Simulation summary

Calculations on a Ho substitutional on Sr in ordered Ba1.5Sr0.5ZnWO6 [No. 160] with r²SCAN with HSE06 band edges (remark: further charges may be stable) yield a photoluminescence linewidth at 300 K for recombination of a valence-band hole with the defect in charge state 0 of 0.63 eV. With r²SCAN with HSE06 band edges, we obtain for antisite La on the Ga sublattice in orthorhombic perovskite LaGaO3 a PL band width W(300 K) for electron capture by the +1 state of 0.74 eV. With HSE06, we obtain for a W substitutional on Ta in lithiowodginite (LiTa3O8) (atomic position 4e: 0, 0.67, 0.25) a photoluminescence linewidth at 300 K for recombination of a valence-band hole with the defect in charge state 0 of 0.71 eV. Calculations on F on O's site in zircon-type ScVO4 [I41/amd] with HSE06 (remark: further charges may be stable) yield a photoluminescence linewidth at 300 K for recombination of a valence-band hole with the defect in charge state 0 of 0.82 eV. Calculations on a Mg substitutional on Y in Y3ONS2 [No. 12] (Wyckoff site 4i, x = 0.2, y = 0, z = 0.67) with r²SCAN with HSE06 band edges (remark: further charges may be stable) yield a PL band width W(300 K) for electron capture by the 0 state of 0.46 eV. With r²SCAN with HSE06 band edges, we obtain for a Si substitutional on As in SrZr4(AsO4)6 [No. 148] (remark: further charges may be stable) a PL band width W(300 K) for electron capture by the 0 state of 0.71 eV. Calculations on Te vacancy in Bi3SbTe6 [P21/m] (site 2e at 0.75 0.25 0.22) with r²SCAN+rVV10 with HSE06 band edges (remark: further charges may be stable) yield a PL band width W(300 K) for electron capture by the +1 state of 0.28 eV. Calculations on Li on Zn's site in Zn2GeSiN4 [P21] (site 2a at 0.08 0 0.37) with r²SCAN with HSE06 band edges (remark: further charges may be stable) yield a PL band width W(300 K) for electron capture by the 0 state of 0.56 eV. With r²SCAN with HSE06 band edges, we obtain for antisite Zn on the W sublattice in double perovskite Sr2ZnWO6 [No. 14] (remark: further charges may be stable; The perfect crystal gains by a distortion that a defect or a carrier set off in another calculation, so it is probably unstable at 0 K, and these numbers are for the undistorted form) a photoluminescence linewidth at 300 K for recombination of a valence-band hole with the defect in charge state -3 of 0.45 eV. Calculations on a Be substitutional on B in CuBO2 [No. 122] with r²SCAN with HSE06 band edges (remark: further charges may be stable; Its formation energy is below zero at every Fermi level, so either the crystal takes up this defect in bulk, or a competing phase that would limit it isn't listed) yield a PL band width W(300 K) for electron capture by the 0 state of 0.59 eV. With r²SCAN with HSE06 band edges, we obtain for a Fe substitutional on Sn in In2SnO5 [No. 63] (remark: further charges may be stable) a PL band width W(300 K) for electron capture by the +1 state of 0.63 eV. Calculations on a missing Mg atom in ordered Mg0.75Zn0.25Te [No. 215] with r²SCAN+rVV10 with HSE06 band edges (remark: further charges may be stable) yield a PL band width W(300 K) for electron capture by the -1 state of 0.35 eV.